{"compound": "HfO2(-111) (monoclinic, fluorinated, F coverage 18.3 nm⁻²)", "system": "surface F atom (bonded to 2 Hf; 0.4 Å below the adsorbate-free surface's top heavy atom; one of 2 alike) beside adsorbed atomic O, at a coverage of 0.76/nm²", "method": "HSE06 ΔSCF on r2SCAN+rVV10 geometries", "remark": "its lab check passed, but had no case like this; the surface is metastable, as it has a lower form; a bond of the surface opens", "EB(F 1s) (adsorbate-free surface E_vac = 0, calibrated to one experimental line) [eV]": 692.13}